With r2SCAN+rVV10+SOC, we obtain for C10Br8N2 (P21/c) a formation energy per atom of 0.33 eV per atom. Calculations on WCr4Al (F-43m) with DFT (PBEsol) yield a formation energy per atom of -0.05 eV per atom. Calculations on ReRu2Sb (I4/mmm) with SevenNet-0 (machine-learned potential) yield a formation energy per atom of 0.34 eV per atom. With DFT (r2SCAN), we obtain for Ti6Al2O (P-3m1) a formation energy per atom of -0.94 eV per atom. Calculations on CeFe2Zn3 (P6/mmm) with DFT (r2SCAN) (remark: doubtful) yield a formation energy per atom of -0.07 eV per atom. Calculations on IrSi2 (Fm-3m) with MACE-MPA-0 (machine-learned potential) yield a formation energy per atom of -0.52 eV per atom. Calculations on ScNb4Fe5 (P4/mmm) with MS-B86bl yield a formation energy per atom of -0.11 eV per atom. With WC, we obtain for Al2B3P4As (R3m) (remark: doubtful: it includes the strain energy of another functional's geometry) a formation energy per atom of -0.22 eV per atom. With DFT (r2SCAN), we obtain for HfRu3Si4 (Pm) (remark: doubtful: it includes the strain energy of another functional's geometry) a formation energy per atom of -0.49 eV per atom. With DFT (r2SCAN), we obtain for Ti2NbCo3 (Amm2) (remark: doubtful: it includes the strain energy of another functional's geometry) a formation energy per atom of 0.12 eV per atom. With hybrid DFT (HSE06), we obtain for NiAuSb4 (P4/mmm) (remark: doubtful: it includes the strain energy of another functional's geometry) a formation energy per atom of 0.03 eV per atom. With DFT (r2SCAN), we obtain for C6H22Br4N2Sn (P-1) (remark: doubtful: it includes the strain energy of another functional's geometry) a formation energy per atom of -0.36 eV per atom. With DFT (PBEsol), we obtain for Hf3Zr3Ru4Ir2 (P4/mmm) a formation energy per atom of -0.73 eV per atom. With MACE-MPA-0 (machine-learned potential), we obtain for PtNi2Si4 (R-3m) a formation energy per atom of -0.49 eV per atom. With rVV10, we obtain for AlGaS2 (Cm) a formation energy per atom of -0.91 eV per atom. Calculations on Mo2NbGe2 (P4/mbm) with AM05 (remark: doubtful: it includes the strain energy of another functional's geometry) yield a formation energy per atom of -0.15 eV per atom.